Calculated properties

Formula & Symmetry & System & Theory & Remark & Result \\
\hline
α-Ge & - & Os_Ge, most stable configuration of each charge state & DFT-r2SCAN & - & one third of the trace of the isotropic elastic dipole tensor, Tr(P)/3, in the 0 charge state (positive if the defect expands the lattice) -1.4 eV \\
wet-etch step cleaving the Ge-H bond of GeH(SiH3)2-H (SiGe cluster model) with F⁻ and NH4⁺ in water & - & microsolvated by 3 additional H2O, c(preassociated etchant) = 1 mol/L, direct path without an adduct & ωB97M-V/C-PCM//B3LYP-D4 & this method missed its lab check; the change with temperature is unreliable; ωB97M-V's barriers for Ge and SiGe are far above those from measured etch rates & log10 of the reaction rate per bond in 1/s from the Eyring equation at 80 °C with the preassociated etchant complex at 1 M -10.7 \\
non-crystalline Ga-Zn oxide of metal composition Ga:Zn = 1:5 & - & O atom (bonded to 1 Ga and 3 Zn; to 1 Ga and 2 Zn without the defect; 3.26 Å from the defect) at an O vacancy holding one H (charge -1; as H on metal; the missing O was bonded to 4 Zn; nearest metals Zn at 1.6 Å, Zn at 1.8 Å, Zn at 2.1 Å, Zn at 2.3 Å and Zn at 3.1 Å) & DFT-r2SCAN & such values missed their lab check; a learned potential made the glass; it may ionize in a larger cell; metals trap two of the electrons, and in HSE06 such forms are almost never as stable as charge +1; the sign means little, as η is near 1 & ¹⁷O NMR quadrupolar coupling parameter C_Q -2.27 MHz; quadrupolar asymmetry 0.90 \\
IrO2 & No. 136 & dissolved Li, chemical potentials bounded by the elemental phases or spontaneous vacancy formation, competing compounds not considered & optB86b-vdW on r²SCAN geometries & the same calculation in r2SCAN missed its lab check; this route is in doubt & equilibrium activation energy Q for diffusion via Ir vacancies in the Ir-rich limit, measured from its lowest-energy site 7.24 eV; equilibrium activation energy for diffusion by the Ir vacancy mechanism, relative to its most stable site (O-rich limit) 4.41 eV \\